Simulation summary

| crystal | space group | system | method | result |
|---|---|---|---|---|
| orthorhombic MgAsP | I2₁2₁2₁ | 1 + 1 superlattice | DFT-PBEsol | heat of formation -0.32 eV/atom |
| 3R-NbS₂ | R3m | - | HSE12 | electronic density of states near the Fermi level (within about 0.4 eV) 0.574 states/eV per atom |